Crystal	Symmetry	Theory	Result
Mg2Pd2RhZn5	P4/mbm, tetragonal	r2SCAN meta-GGA	enthalpy of formation -0.41 eV/atom
Fe2Ni5	C2/c, monoclinic	r2SCAN meta-GGA	Fe 3d projected DOS at the Fermi level (states/eV per Fe atom) 0.67; Ni 3d projected DOS at the Fermi level (states/eV per Ni atom) 0.81
In2La5Pt	Pbam, orthorhombic	r2SCAN meta-GGA	shear modulus G 14.5 GPa; Young modulus 39.2 GPa; Poisson's coefficient ν 0.35; calculated density 7.13 g/cm3; bulk modulus under hydrostatic loading 39.7 GPa; Ranganathan–Ostoja-Starzewski anisotropy index 2.8
CsKO3Sn	Cmcm, orthorhombic	r2SCAN meta-GGA	calculated smallest direct gap 2.88 eV; calculated fundamental gap including spin–orbit effects 2.82 eV
Ag3GaIn2Se6	C2, monoclinic	r²SCAN+rVV10	shear modulus G 13.0 GPa; Young modulus 36.1 GPa; Poisson's coefficient ν 0.39; calculated density 5.72 g/cm3; bulk modulus under hydrostatic loading 54.8 GPa; Ranganathan–Ostoja-Starzewski anisotropy index 0.88
Zr3PdPt2In2Al	Amm2	r2SCAN meta-GGA	ρλ along the worst axis 334 ×10⁻¹⁶ Ω m²
SbTi2Zr	Cmcm, orthorhombic	r2SCAN meta-GGA	C44 53.2 GPa; C55 114 GPa; C66 53.8 GPa
GeLa8Sb3Te4	R-3m, rhombohedral	r²SCAN+rVV10	DOS-weighted average of E − EF over occupied Te 5s states -11.96 eV; Te 5p electron count per atom (filled states) 4.4; DOS-weighted average of E − EF over occupied Te 5p states -3.71 eV
AsBO5Ra	P3121, trigonal	r2SCAN meta-GGA	average Bader volume of Ra 27.4 Å^3; average Bader volume of B 1.2 Å^3; average Bader volume of As 8.0 Å^3; average Bader volume of O 15.8 Å^3
Br3ClI3Nb3S	P3m1, trigonal	r²SCAN + spin-orbit coupling	magnitude of the valence-band spin splitting 41 meV; coefficient α of the SOC-induced valence-band spin splitting 0.15 eV Å; spin-splitting energy ΔE (CB) 0.00 meV
ordered BaAg2Sn1.5Ge0.5	P-4m2, tetragonal	r2SCAN meta-GGA	CIE 1976 lightness 72; color coordinate a* 12; yellowness (b*) 5; metric chroma C*ab 13
TiRh2Al8	Immm	r2SCAN meta-GGA	C11 219 GPa; C12 114 GPa; C13 101 GPa; C22 162 GPa; C23 81.9 GPa; C33 217 GPa
Au5Ba2Ga3	P-4m2, tetragonal	r2SCAN meta-GGA	unscreened Drude plasma frequency ħω_p 4.10 eV; smallest principal Drude plasma energy ħω_p 2.54 eV; lowest plasmon energy 9.44 eV; plasmonic quality factor −ε1/ε2 at 633 nm 0.63; solar absorptance of an opaque sample 37 %; luminous transmittance T_lum for a 10 nm thin film 31 %
F5O2Ta	Imm2, orthorhombic	r²SCAN+rVV10	enthalpy of formation -2.55 eV/atom
C2N3OTi6	C2/m, monoclinic	r2SCAN meta-GGA	width of the hyperbolic region 0.00 eV; mean interband ε″ (800–2500 nm) 41
Al5CaZn2	Immm, orthorhombic	r2SCAN meta-GGA	C11 95.6 GPa; C12 52.4 GPa; C13 41.7 GPa; C22 137 GPa; C23 64.5 GPa; C33 107 GPa